First-principles data

Cd2Mg2ZnSe5 (R3m) by r2SCAN → formation energy from the elements -1.05 eV per atom